{"compound": "amorphous InGaZnO4 of low density (5.24 g/cm³)", "system": "O atom (bonded to 1 In and 2 Ga; 3.18 Å from the defect) at an O vacancy (charge 0; the missing O was bonded to 2 Ga and 1 Zn; nearest metals Zn at 1.4 Å, Ga at 1.7 Å, Ga at 2.8 Å, Ga at 3.6 Å and In at 3.7 Å)", "method": "r2SCAN", "remark": "not checked against measurements; a learned potential made the glass; with the core hole its sign may differ", "O 1s BE shift (initial state only) vs. mean O BE of the defect-free film [eV]": -0.07, "change in the atom's initial-state O 1s binding energy on introducing the defect [eV]": -0.10}